Crystal, Symmetry, Case, Functional, Remark, Result
zinc-blende carborundum, -, "substitutional tungsten on the silicon site (W_Si), 1 in 27", MVS, -, total magnetic moment per cell 2.027 μ_B; maximum spin magnetic moment on a single atom 1.363 μ_B
InGa4As2Sb3, R3m, "(11-20) surface, 6.4 Å film", DFT-LDA, -, computed Eg 0.22 eV
Na₂AgSbBr₆, R3, "substitutional iodine on the bromine site (I_Br) (site 1 of 2), 1 in 24", HSE, doubtful: it includes the strain energy of another functional's geometry, energy of substitution 0.43 eV
PtAu₅Cu₆, Immm, "neutral copper monovacancy (V_Cu) (next to 7 Au, 4 Cu and 1 Pt), 36-atom cell", HISS, -, electronic density of states near the Fermi level (within about 0.4 eV) 0.182 states/eV per atom
ScZr₂Au₆(100), C2/m, 4.3 Å film, r²SCAN, -, electronic density of states near the Fermi level (within about 0.2 eV) 0.725 states/eV per atom
CuAu-type copper indium disulfide, -, "substitutional germanium on the sulfur site (Ge_S), 1 in 16", HSE, doubtful: it includes the strain energy of another functional's geometry, energy of substitution 2.94 eV
Zr₅Ag, P4/mmm, -, GGA-PBEsol, without LO-TO splitting, highest phonon wavenumber at q = 0 (without LO–TO splitting) 196 1/cm
Ca₂Pd₃Sn₂, R3m, "neutral calcium monovacancy (V_Ca) (13-fold site), 28-atom cell, from the pure elements", r²SCAN, doubtful: it includes the strain energy of another functional's geometry, defect formation energy 1.37 eV
InAl₃BAs₅, R3m, -, HSE, doubtful: it includes the strain energy of another functional's geometry, heat of formation -0.29 eV per atom
YPd₂ZnGa₂(11-20), P-3m1, 4.3 Å film, r²SCAN, -, nearest-neighbor distance averaged over all atoms 2.633 angstrom; film thickness t from the outermost nuclear positions 2.314 angstrom; shortest interatomic distance 2.558 angstrom
Pt₈Ni(001), I4/mmm, 3.9 Å film, r²SCAN, -, surface formation energy 2.12 J/m²
titanium(IV) selenide(001), Fd-3m, 7.5 Å film, HISS, -, CBM depth below vacuum 5.29 eV